tetragonal lithium peroxide in P4₂/mnm was studied in HSE06+BSE, where its binding energy of the first direct exciton equals 3.943 eV and its first bright exciton energy EX equals 4.886 eV. rhombohedral CaMgSe₂ in R3m was studied in DFT-PBEsol (remark: doubtful), where its hole effective mass mh* harmonically averaged over directions equals 1.251 mₑ. tetragonal AgLaMgY in P4mm was studied in DFT-PBEsol, where its direction-averaged ρλ equals 24.09 10⁻¹⁶ Ω m², its ρ0λ within the basal plane equals 23.07 10⁻¹⁶ Ω m², its c-axis resistivity scaling figure of merit (ρ0λ) equals 26.40 10⁻¹⁶ Ω m², its Voigt-Reuss-Hill Poisson ratio ν_VRH equals 0.303, its polycrystalline longitudinal elastic wave velocity vl equals 3.764 km s⁻¹ and its vt (polycrystal) equals 2.002 km s⁻¹. Within SevenNet-l3i5+D3(BJ) (machine-learned potential), orthorhombic BiF₂S₂Sb in Pmn2₁ is found to have a volume per atom of 18.4 Å3/atom. orthorhombic BaCuSb in Cmcm was studied in mTASK, where its calculated band gap equals 0.26 eV. As measured, GaAs0.25Sb0.75 (alloy, F-43m) has a band gap of 0.68 eV (polycrystal, 300 K, optical). Within DFT-HSE06, tetragonal ordered GaAs₀.₂₅Sb₀.₇₅ in I4̄2m is found to have a calculated smallest valence-to-conduction band gap at the same k-point of 0.650 eV. Within SevenNet-0 (machine-learned potential), orthorhombic Ir₂Nb₃Ti₃ in Pmm2 is found to have an E_f of -0.52 eV/atom. Within DFT-HSE06, Sr6Cu2AuBi3 in Immm (remark: doubtful) is found to have a me* of 0.19 mₑ. cubic Ba₂S₆SnTi in Fm3̄m was studied in DFT-r2SCAN (remark: without LO-TO splitting), where its highest optical phonon frequency at Γ equals 415 cm-1. triclinic ordered AuSeBr₀.₂₅Cl₀.₇₅ in P1 was studied in HSE06+D3(BJ), where its calculated band gap equals 1.13 eV. Experiment gives Sn (α, Fd-3m) at ambient pressure a band gap of 0.0 eV (0 K). Within DFT (LDA), α-tin in Fd3̄m (under 0.5 GPa) is found to have a calculated band gap of 0.00 eV. cubic Co₄NbNi in F4̄3m (constrained to the NbRhCo₄ lattice) was studied in TM, where its density of states within about 0.2 eV of the Fermi energy equals 1.443 states/eV per atom, its spin polarisation in the vicinity of the Fermi level equals -67.91 % and its largest on-site spin moment equals 1.419 μ_B.